{"formula": "anatase TiO2", "case": "-3% (001) biaxial strain", "xc": "DFT-PBEsol", "strain normal to the (001) plane [%]": 5.104}
{"formula": "Al2NiRu", "sg": "#123", "case": "+0.8% (001) biaxial strain", "xc": "DFT-PBE", "strain normal to the (001) plane [%]": -0.582}
{"formula": "ordered PbHf0.5Ti0.5O3", "sg": "#99", "case": "+2% (001) biaxial strain", "xc": "DFT-PBEsol", "strain normal to the (001) plane [%]": -1.967}
{"formula": "CuW", "sg": "#123", "case": "-3% (001) biaxial strain", "xc": "DFT-PBEsol", "strain normal to the (001) plane [%]": 4.137}
{"formula": "ε-Ti2N", "sg": "#136", "case": "+1% (001) biaxial strain", "xc": "DFT-PBE", "strain normal to the (001) plane [%]": -0.458}
{"formula": "ordered Hf0.75Zr0.25O2", "sg": "#115", "case": "-2.4% (001) biaxial strain", "xc": "DFT-PBE", "strain normal to the (001) plane [%]": 1.188}
{"formula": "rutile GeO2", "sg": "#136", "case": "+0.5% (001) biaxial strain", "xc": "DFT-PBEsol", "strain normal to the (001) plane [%]": -0.306}
{"formula": "Sn3Ge", "sg": "P-4m2", "case": "-1.6% biaxial strain in the (001) plane", "xc": "DFT-PBE", "strain normal to the (001) plane [%]": 1.471}
{"formula": "PdK2F4", "sg": "#139", "case": "-1% (001) biaxial strain", "xc": "DFT-PBE", "strain normal to the (001) plane [%]": 0.790}
{"formula": "BaSr2Nb3O9", "sg": "P4/mmm", "case": "-1.5% biaxial strain in the (001) plane", "xc": "DFT-PBEsol", "strain normal to the (001) plane [%]": 0.973}
{"formula": "Mn6SnGeC2", "sg": "P4/mmm", "case": "-3% biaxial strain in the (001) plane", "xc": "DFT-PBEsol", "strain normal to the (001) plane [%]": 1.638}
{"formula": "Li3CuO3", "sg": "P42/mnm", "case": "+1.5% biaxial strain in the (001) plane", "xc": "DFT-PBE", "strain normal to the (001) plane [%]": -1.281}